Computed values

| formula | case | functional | remark | ¹⁷O quadrupole coupling constant (C_Q) [MHz] |
|---|---|---|---|---|
| reduced-density amorphous InGaZnO₄ (ρ = 5.53 g cm⁻³) | O atom (bonded to 3 In and 1 Zn at 1.95 to 2.30 Å), defect-free, quenched sample 1 | r²SCAN with semicore states | such values missed their lab check; a learned potential made the glass | 3.07 |